{"formula": "Fe4NiIr2", "sg": "#15", "xc": "HSE", "computed electronic band gap [eV]": 0.00}
{"formula": "KI2", "sg": "#139", "xc": "HSE", "computed electronic band gap [eV]": 1.99}
{"formula": "PbReO4F", "sg": "C2/m", "xc": "HSE", "computed electronic band gap [eV]": 4.28}
{"formula": "Ca5C2Se", "sg": "#8", "xc": "HSE", "computed electronic band gap [eV]": 0.00}
{"formula": "TmAgSe2", "sg": "#19", "xc": "HSE", "remark": "4f levels left out", "computed electronic band gap [eV]": 2.05}
{"formula": "NiPSe", "sg": "Pmn21", "xc": "r²SCAN", "computed electronic band gap [eV]": 0.00}
{"formula": "RaBe3O4", "sg": "#190", "xc": "HSE", "computed electronic band gap [eV]": 5.25}
{"formula": "ordered Mg0.25Cd0.75Te", "sg": "#121", "xc": "HSE", "computed electronic band gap [eV]": 2.01}
{"formula": "Ti8MnAl2", "sg": "#71", "xc": "r²SCAN", "computed electronic band gap [eV]": 0.00}
{"formula": "AgMnF5", "sg": "#2", "xc": "r²SCAN+U", "computed electronic band gap [eV]": 0.00}
{"formula": "Ba3Sc2S6", "sg": "#139", "xc": "GW (G0W0@r²SCAN)", "computed electronic band gap [eV]": 2.43}
{"formula": "Ba2Sr2La2Cu6O13", "sg": "#42", "xc": "r²SCAN", "computed electronic band gap [eV]": 0.33}